Calculated properties

Task: estimate the PBEsol on rescaled r2SCAN geometries (VASP) result for phosphorus on an arsenic site at an antiphase domain boundary lying on (110) in gallium arsenide (space group F4̄3m) (after sliding sideways from the ideal structure, charge 0) (remark: not checked against measurements; the reference site may not be converged).
Answer: segregation energy at the site closest to the fault plane (negative = bound) 0.022 eV and E_seg at the most stable site near the fault, negative for binding -0.022 eV

Task: estimate the HSE06 on r2SCAN geometries result for an O atom (bonded to 2 In and 1 Ga; 2.87 Å from the defect) at an O vacancy holding one H (charge -1; as H on metal; the missing O was bonded to 3 In and 1 Zn; nearest metals Zn at 1.6 Å, In at 1.9 Å, In at 2.4 Å, In at 2.4 Å and Ga at 3.5 Å) in amorphous InGaZnO4 (remark: such values missed their lab check; a learned potential made the glass; metals trap two of the electrons, and in HSE06 such forms are almost never as stable as charge +1).
Answer: ¹⁷O QCC (C_Q) 5.40 MHz